{"compound": "chromium tetraphosphide", "system": "slab model of the (001) surface, thickness t ≈ 11 Å", "method": "DFT-HSE06", "remark": "doubtful", "work function [eV]": 5.10}
{"compound": "ordered YPt2In0.5Al0.5", "space_group": "P-3m1", "system": "(10-10) surface plane, 7.7 Å thick film", "method": "DFT-HSE06", "work function [eV]": 3.85}